rhombohedral PaTaC2 (space group R-3m) / r²SCAN / theoretical band gap 0.00 eV
monoclinic ordered LiCaSb0.75As0.25 (space group Pm) / HSE06 / theoretical band gap 1.36 eV
monoclinic Cu2Mg10Zn13Te24 (space group Pm) / r²SCAN / theoretical band gap 1.73 eV
orthorhombic MgScReN4 (space group Cmcm) / HSE06 / theoretical band gap 2.28 eV